{"formula": "tetragonal V7Au", "sg": "I4/mmm", "xc": "r²SCAN", "elastic stiffness constant C11 [GPa]": 259, "elastic stiffness constant C12 [GPa]": 135, "elastic stiffness constant C13 [GPa]": 131, "elastic stiffness constant C33 [GPa]": 277, "elastic stiffness constant C44 [GPa]": 64.4, "elastic stiffness constant C66 [GPa]": 92.7}
{"formula": "A15 Nb3In", "xc": "r²SCAN", "remark": "elastically unstable", "elastic stiffness constant C11 [GPa]": 237, "elastic stiffness constant C12 [GPa]": 123, "elastic stiffness constant C44 [GPa]": -7.2}